Computed values

When ScInS2 (P6_3/mmc) (under biaxial strain of +1% in the (10-10) plane, other dimensions fixed) is calculated with r2SCAN+rVV10+SOC, the conduction-band effective mass is 0.43 m_e.